## LaCo2Ru (R-3m)
r2SCAN results
Drude plasma frequency: 2.67 eV
vF,rms: 2.58 ×10⁵ m/s
product of resistivity and mean free path: 20.3 ×10⁻¹⁶ Ω m²
minimum plasma energy ħω_p: 1.45 eV
largest principal plasma frequency: 3.10 eV
ρλ along the most favorable axis: 14.9 ×10⁻¹⁶ Ω m²

## Pd2Bi (Cmcm)
r2SCAN results
Drude plasma frequency: 4.90 eV
vF,rms: 5.85 ×10⁵ m/s
product of resistivity and mean free path: 13.1 ×10⁻¹⁶ Ω m²
minimum plasma energy ħω_p: 4.10 eV
largest principal plasma frequency: 5.80 eV
ρλ along the most favorable axis: 10.0 ×10⁻¹⁶ Ω m²

## MgHfRuIr (F-43m)
r2SCAN results
Drude plasma frequency: 5.86 eV
vF,rms: 6.02 ×10⁵ m/s
product of resistivity and mean free path: 9.09 ×10⁻¹⁶ Ω m²

## Fr3NaCd2F9 (P-3m1)
r2SCAN results
Drude plasma frequency: 0.68 eV
vF,rms: 1.20 ×10⁵ m/s
product of resistivity and mean free path: 136 ×10⁻¹⁶ Ω m²
minimum plasma energy ħω_p: 0.39 eV
largest principal plasma frequency: 0.79 eV
ρλ along the most favorable axis: 104 ×10⁻¹⁶ Ω m²

## Ag2Au8Al3 (Cmmm)
r2SCAN results
Drude plasma frequency: 6.22 eV
vF,rms: 9.82 ×10⁵ m/s
product of resistivity and mean free path: 13.3 ×10⁻¹⁶ Ω m²
minimum plasma energy ħω_p: 5.62 eV
largest principal plasma frequency: 7.15 eV
ρλ along the most favorable axis: 10.4 ×10⁻¹⁶ Ω m²

## Ti9In3O2 (C2)
r2SCAN results
Drude plasma frequency: 1.34 eV
vF,rms: 1.51 ×10⁵ m/s
product of resistivity and mean free path: 44.0 ×10⁻¹⁶ Ω m²
minimum plasma energy ħω_p: 0.95 eV
largest principal plasma frequency: 1.79 eV
ρλ along the most favorable axis: 25.5 ×10⁻¹⁶ Ω m²

## Fe2P3Se (Pm)
r2SCAN results
Drude plasma frequency: 2.05 eV
vF,rms: 3.66 ×10⁵ m/s
product of resistivity and mean free path: 43.7 ×10⁻¹⁶ Ω m²
minimum plasma energy ħω_p: 1.22 eV
largest principal plasma frequency: 2.99 eV
ρλ along the most favorable axis: 21.0 ×10⁻¹⁶ Ω m²

## Y8GaP3Se4 (R-3m)
r2SCAN results
Drude plasma frequency: 3.38 eV
vF,rms: 6.33 ×10⁵ m/s
product of resistivity and mean free path: 27.7 ×10⁻¹⁶ Ω m²
minimum plasma energy ħω_p: 3.19 eV
largest principal plasma frequency: 3.47 eV
ρλ along the most favorable axis: 26.4 ×10⁻¹⁶ Ω m²

## Mg2RuB6 (Pbam)
r2SCAN results
Drude plasma frequency: 2.50 eV
vF,rms: 3.06 ×10⁵ m/s
product of resistivity and mean free path: 24.8 ×10⁻¹⁶ Ω m²
minimum plasma energy ħω_p: 1.77 eV
largest principal plasma frequency: 3.35 eV
ρλ along the most favorable axis: 13.3 ×10⁻¹⁶ Ω m²

## Sc4GeSe2 (Cmcm)
r2SCAN results
Drude plasma frequency: 2.26 eV
vF,rms: 2.48 ×10⁵ m/s
product of resistivity and mean free path: 26.0 ×10⁻¹⁶ Ω m²
minimum plasma energy ħω_p: 1.73 eV
largest principal plasma frequency: 2.53 eV
ρλ along the most favorable axis: 21.3 ×10⁻¹⁶ Ω m²

## LiV3Cl8 (R-3m)
r2SCAN+U+rVV10 results
Drude plasma frequency: 0.38 eV
vF,rms: 0.79 ×10⁵ m/s
product of resistivity and mean free path: 300 ×10⁻¹⁶ Ω m²
minimum plasma energy ħω_p: 0.27 eV
largest principal plasma frequency: 0.42 eV
ρλ along the most favorable axis: 259 ×10⁻¹⁶ Ω m²

## Ba2Sb3 (Immm)
r2SCAN+rVV10 results
Drude plasma frequency: 3.82 eV
vF,rms: 6.96 ×10⁵ m/s
product of resistivity and mean free path: 26.5 ×10⁻¹⁶ Ω m²
minimum plasma energy ħω_p: 0.67 eV
largest principal plasma frequency: 5.92 eV
ρλ along the most favorable axis: 11.9 ×10⁻¹⁶ Ω m²

## PtAuAl2 (P4mm)
r2SCAN results
Drude plasma frequency: 6.03 eV
vF,rms: 9.22 ×10⁵ m/s
product of resistivity and mean free path: 13.4 ×10⁻¹⁶ Ω m²
minimum plasma energy ħω_p: 5.73 eV
largest principal plasma frequency: 6.17 eV
ρλ along the most favorable axis: 12.7 ×10⁻¹⁶ Ω m²

## Ba2PtIn6 (P-3m1)
r2SCAN results
Drude plasma frequency: 3.45 eV
vF,rms: 4.76 ×10⁵ m/s
product of resistivity and mean free path: 22.0 ×10⁻¹⁶ Ω m²
minimum plasma energy ħω_p: 3.41 eV
largest principal plasma frequency: 3.53 eV
ρλ along the most favorable axis: 21.8 ×10⁻¹⁶ Ω m²

## Ti2MoAu2 (Cmmm)
r2SCAN results
Drude plasma frequency: 3.71 eV
vF,rms: 3.95 ×10⁵ m/s
product of resistivity and mean free path: 15.9 ×10⁻¹⁶ Ω m²
minimum plasma energy ħω_p: 3.13 eV
largest principal plasma frequency: 4.04 eV
ρλ along the most favorable axis: 14.1 ×10⁻¹⁶ Ω m²

## BaCuAsF (P4/nmm)
r2SCAN results
Drude plasma frequency: 3.37 eV
vF,rms: 5.15 ×10⁵ m/s
product of resistivity and mean free path: 22.5 ×10⁻¹⁶ Ω m²
minimum plasma energy ħω_p: 0.24 eV
largest principal plasma frequency: 4.12 eV
ρλ along the most favorable axis: 15.0 ×10⁻¹⁶ Ω m²

## La2LuSe3 (P-3m1)
r2SCAN+rVV10 results
Drude plasma frequency: 4.99 eV
vF,rms: 6.83 ×10⁵ m/s
product of resistivity and mean free path: 14.4 ×10⁻¹⁶ Ω m²
minimum plasma energy ħω_p: 4.81 eV
largest principal plasma frequency: 5.33 eV
ρλ along the most favorable axis: 13.2 ×10⁻¹⁶ Ω m²

## Ge2Te3 (R-3m)
r2SCAN+rVV10 results
Drude plasma frequency: 4.35 eV
vF,rms: 6.23 ×10⁵ m/s
product of resistivity and mean free path: 17.7 ×10⁻¹⁶ Ω m²
minimum plasma energy ħω_p: 3.49 eV
largest principal plasma frequency: 4.73 eV
ρλ along the most favorable axis: 16.0 ×10⁻¹⁶ Ω m²

## Hf2TiAuC (P4/mmm)
r2SCAN results
Drude plasma frequency: 3.00 eV
vF,rms: 3.96 ×10⁵ m/s
product of resistivity and mean free path: 23.0 ×10⁻¹⁶ Ω m²
minimum plasma energy ħω_p: 2.85 eV
largest principal plasma frequency: 3.29 eV
ρλ along the most favorable axis: 17.4 ×10⁻¹⁶ Ω m²

## ordered Ba0.5Ca0.5Au2 (P6/mmm)
r2SCAN results
Drude plasma frequency: 4.48 eV
vF,rms: 8.15 ×10⁵ m/s
product of resistivity and mean free path: 20.8 ×10⁻¹⁶ Ω m²
minimum plasma energy ħω_p: 3.07 eV
largest principal plasma frequency: 5.04 eV
ρλ along the most favorable axis: 16.7 ×10⁻¹⁶ Ω m²

## NbCoRhIn (F-43m)
r2SCAN results
Drude plasma frequency: 1.05 eV
vF,rms: 2.14 ×10⁵ m/s
product of resistivity and mean free path: 99.3 ×10⁻¹⁶ Ω m²
degree of spin polarization of the current: 100 %

## TiIrPdAl (F-43m)
r2SCAN results
Drude plasma frequency: 4.37 eV
vF,rms: 4.27 ×10⁵ m/s
product of resistivity and mean free path: 11.0 ×10⁻¹⁶ Ω m²

## BaAu4 (I4/mmm)
r2SCAN results
Drude plasma frequency: 3.98 eV
vF,rms: 9.25 ×10⁵ m/s
product of resistivity and mean free path: 29.3 ×10⁻¹⁶ Ω m²
minimum plasma energy ħω_p: 2.44 eV
largest principal plasma frequency: 4.56 eV
ρλ along the most favorable axis: 22.4 ×10⁻¹⁶ Ω m²

## La2ZnIn8 (P4/mmm)
r2SCAN results
Drude plasma frequency: 5.02 eV
vF,rms: 7.73 ×10⁵ m/s
product of resistivity and mean free path: 16.1 ×10⁻¹⁶ Ω m²
minimum plasma energy ħω_p: 4.46 eV
largest principal plasma frequency: 5.28 eV
ρλ along the most favorable axis: 15.3 ×10⁻¹⁶ Ω m²